Computed values

[DFT (r2SCAN)] Ag8Bi2Sb in C2/m: mean distance from the Bi site to its 8 nearest neighbours = 3.041 Å